DFT results

crystal & system & functional & remark & result \\
\hline
α-quartz silica & Os substitutional on Si (Os$_\text{Si}$), charge -1, spin 3/2, about C2 symmetry, nucleus: O with 2 Si at 1.61 to 1.63 Å, 3.47 Å from the atom with the most spin, mean of 2 alike & r2SCAN on HSE06 geometries & in a test radical the isotropic part was over 25% off the all-electron value & Fermi contact hyperfine coupling a$_{iso}$ of ¹⁷O 0.50 MHz; anisotropic part b of the ¹⁷O hyperfine interaction (A∥ = a$_{iso}$ + 2b) -0.21 MHz \\
free-standing (100) slab of cubic (Fm-3m) HfO$_{2}$ with 6 cation layers & H$_{2}$O coverage of 2 per 25 Å² on each side & PBEsol on r2SCAN+rVV10 geometries & not checked against measurements; the film left that phase as it relaxed, and what it became depends on the search & surface excess energy per unit area relative to the parent crystal and gaseous H$_{2}$O at 0 K, averaged over both sides -0.620 J/m²; energy above the monoclinic bulk (space group P21/c), with H$_{2}$O referenced to the free molecule at 0 K 39.7 meV per cation \\